When CaGa2O4 [C2] is calculated with r²SCAN, the calculated band-gap energy is 3.46 eV. When monoclinic BaInF5 [C2/c] is calculated with G0W0 with spin-orbit coupling, the calculated band-gap energy is 8.43 eV. We ran r²SCAN on tetragonal NbCuGe [P4/nmm] and found that its calculated band-gap energy is 0.00 eV. When Sr2Ca2P2O [I4/mmm] is calculated with HSE, the calculated band-gap energy is 1.86 eV. When hexagonal SrYSi4N7 [P6_3mc] is calculated with r²SCAN, the calculated band-gap energy is 3.43 eV. We ran HSE on orthorhombic Sr(OH)2 [Pnma] and found that its calculated band-gap energy is 5.92 eV. We ran r2SCANh on Cs2VF5 [Pnma] and found that its calculated band-gap energy is 2.68 eV. We ran HSE on orthorhombic CsYBeTe3 [Cmcm] and found that its calculated band-gap energy is 1.99 eV. We ran HSE on trigonal Sc2IrO6 [P321] and found that its calculated band-gap energy is 2.01 eV. When rhombohedral RbNa2YI6 [R3] is calculated with HSE, the calculated band-gap energy is 4.50 eV. When alpha-AlO(OH) is calculated with HSE, the calculated band-gap energy is 7.74 eV. We ran HSE on rhombohedral MnTi3Se6 [R-3] and found that its calculated band-gap energy is 0.56 eV.